| Compound | Symmetry | System | Theory | Conduction band minimum below the vacuum level [eV] |
|---|---|---|---|---|
| cadmium mercury sulfide (CdHgS2) | P-4m2 | (100) slab, t_film = 10.4 Å | HSE06 | 4.46 |
| lithium indium selenide (LiInSe2) | R-3m | (11-20) slab, t_film = 11.7 Å | PBEsol | 4.22 |